DFT results

According to r²SCAN, BeZn2P2 (space group P42/nmc) has an epitaxial strain on silicon (001) at the optimal symmetry-conserving lattice match of 1.2 %, a minimal coincident interface area (MCIA) with Si(001) at 2% tolerance of 15 Å², an epitaxial strain on Si(001) (best simple symmetry-preserving lattice match) of 1.2 % and a misfit strain for the best simple lattice match to Si(001) of 1.2 %.